DFT results

At the r²SCAN level, Ti₃Cr₃GaGe₂ [#62] shows a shear modulus of 76 GPa and a Young's modulus of 185 GPa.